DFT results

Task: estimate the HSE06 result for BaCu2Al (space group R-3m) (+0.75% uniaxial strain along [0001]).
Answer: computed energy band gap 0.00 eV

Q: What does vdW-DF give for Mg2N2Sr (space group P-3m1) ((0001) biaxial strain, ε = +2%)?
A: The computed energy band gap is 1.50 eV.

Q: What does r2SCAN+D4 give for Br4HgLi2 (space group I-42m) (at 0.5 GPa)?
A: The computed energy band gap is 2.81 eV.

Task: estimate the HSE06 result for Al2BP3 (space group P3m1) ((0001) biaxial strain, ε = -0.5%).
Answer: computed energy band gap 1.74 eV

Task: estimate the SOGGA result for SrMgZn2Ge2 (space group P-3m1) (-0.8% biaxial strain in the (0001) plane).
Answer: computed energy band gap 0.00 eV

Task: estimate the PBEsol+U result for ilmenite NiTiO3 (space group R-3) (-1% uniaxial strain along [0001]) (remark: not the ground state).
Answer: computed energy band gap 3.09 eV

Q: What does HSE06 give for Mn6SSe4Te (space group Cm)?
A: The computed energy band gap is 1.39 eV.

Task: estimate the HSE03+SOC result for GeNZr2 (space group P63/mmc).
Answer: computed energy band gap 0.00 eV

Task: estimate the evGW0@r2SCAN result for Cs3F4Tl (space group R3m) ((0001) biaxial strain, ε = -2%).
Answer: computed energy band gap 6.92 eV

Q: What does r2SCAN+rVV10 give for LaMo2N6Y (space group Amm2)?
A: The computed energy band gap is 1.09 eV.

Task: estimate the HSE06 result for ZrWGeS6 (space group P3m1).
Answer: computed energy band gap 0.00 eV

Task: estimate the HSE06 result for zinc-blende CdS (space group F-43m) (+1.5% shear strain between [110] and [001]).
Answer: computed energy band gap 1.87 eV
In experiments on unstrained CdS (cubic, F-43m), the band gap is 2.48 eV.

Q: What does DSH give for CdMg2OS2 (space group Cm)?
A: The computed energy band gap is 2.46 eV.

Q: What does HISS+SOC give for KSSeTl (space group Ima2)?
A: The computed energy band gap is 2.38 eV.

Q: What does HSE06 give for AsMg3P7Sr2 (space group Cm)?
A: The computed energy band gap is 1.52 eV.

Task: estimate the DD-RSH-CAM result for CaMg2P2 (space group P-3m1).
Answer: computed energy band gap 2.21 eV